r²SCAN predicts that a dilute Cu solute in Mo6SbS8 (R-3) (remark: it replaces Sb) has a heat of solution ΔH_sol at the solubility limit of -0.34 eV and a volume change ΔV of -1.4 Å³ per solute atom.

HSE predicts that MgB7(110) surface (#74) (top layer 2 B, then B, from the bulk band edges) has a CBM depth below vacuum of 3.76 eV.

r²SCAN predicts that ScIr3B4(0001) surface (#176) (top layer ScIr3B3, then B) has a work function of 4.66 eV.

r2SCAN+rVV10 gives the (100) surface of BaGaAlTe4 (P4/nbm) (ending in 2 Te over BaGaAl, from the bulk band edges) a CBM depth below vacuum of 4.33 eV.